Simulation summary

In4P2AsSb (P3m1), (0001) biaxial strain, ε = -2% by DFT-PBEsol -> strain energy 8.423 meV atom⁻¹, average in-plane stress (tensile positive) -2.420 GPa
La3Sc2P4As (Immm) by DFT-r2SCAN -> formation enthalpy -1.65 eV atom⁻¹
zirconium silicide Zr2Si (I4/mcm) by DFT-HSE06 -> formation enthalpy -0.87 eV atom⁻¹; vs experiment: formation enthalpy = -210 kJ/mol, or -0.724 eV/atom (298 K)
Sc2Co2MnFeGe4 (C222) by DFT-r2SCAN (remark: not the ground state; without LO-TO splitting) -> top zone-centre optical mode 318 cm-1
intermetallic Ta4Re (R-3m) by DFT-r2SCAN -> volume 17.2 Å3/atom
Ta2WCO2 (Amm2) by DFT-r2SCAN -> volume 11.2 Å3/atom
ruthenium silicide Ru2Si3 (P-3m1) by DFT-r2SCAN -> ρλ product along [001] 11.09 10⁻¹⁶ Ω m²
AgCuGa2Te3S (Cm), (001) biaxial strain, ε = +1.5% by r2SCAN+SOC -> strain energy 2.278 meV atom⁻¹, average in-plane stress (tensile positive) 0.905 GPa
Mg3Al3Sb3SO2 (Cm), on the lattice of Cd3Al3Sb3SO2 by DFT (LDA) -> N(E) within ~0.4 eV of EF 0.073 states/eV per atom
BiSbTe3 (P21/m) by optB86b-vdW -> theoretical energy gap 0.50 eV
molybdenum aluminum gallium antimonide Mo3AlGa2Sb3 (Fmm2) by DFT-HSE06 -> N(E) within ~0.4 eV of EF 0.080 states/eV per atom, E_mix (ref. MoAlSb and MoGaSb, both I4mm) 1.317 meV atom⁻¹
intermetallic Ni2CuAl3 (Cmmm), under 10 GPa pressure by r2SCAN+rVV10 -> theoretical energy gap 0.00 eV
Al3NPAs (P3m1), under 8 GPa pressure by TPSS -> theoretical energy gap 0.00 eV
TaNb3PN3 (Cm) by DFT-PBEsol -> N(E) within ~0.2 eV of EF 0.062 states/eV per atom
YPd3P (I4mm) by HSEsol+SOC -> volume 16.8 Å3/atom
cadmium mercury magnesium selenide Cd2HgMgSe4 (Pmm2) by GW (G₀W₀@PBEsol) -> theoretical energy gap 1.13 eV